Calculated properties

| compound | symmetry | method | remark | ħω_p of the lowest plasmon (most conductive polarisation or polarisation average) [eV] |
|---|---|---|---|---|
| orthorhombic barium palladium arsenide (BaPdAs₂) | No. 63 | r²SCAN, for the best-conducting or the mean polarisation | - | 12.11 |
| hexagonal molybdenum nickel phosphide (MoNiP) | No. 189 | r²SCAN, for the best-conducting or the mean polarisation | above a zero of ε1 at 0.32 eV that is too damped to count | 23.78 |
| trigonal indium tantalum fluoride (In₃TaF₆) | No. 162 | r²SCAN+rVV10, for the best-conducting or the mean polarisation | - | 5.32 |
| tetragonal intermetallic Na₂Sr₂Hg | No. 123 | r²SCAN, for the best-conducting or the mean polarisation | - | 4.31 |
| tetragonal NbGeSb | No. 129 | r²SCAN, for the best-conducting or the mean polarisation | - | 18.74 |
| orthorhombic magnesium silicide (Mg₂Si) | No. 62 | r²SCAN, for the best-conducting or the mean polarisation | - | 13.92 |
| trigonal barium magnesium rhodium hydride (BaMg₂RhH₈) | No. 164 | r²SCAN+rVV10, for the best-conducting or the mean polarisation | - | 1.69 |
| orthorhombic lithium calcium silicide (LiCa₂Si₃) | No. 69 | r²SCAN, for the best-conducting or the mean polarisation | - | 13.67 |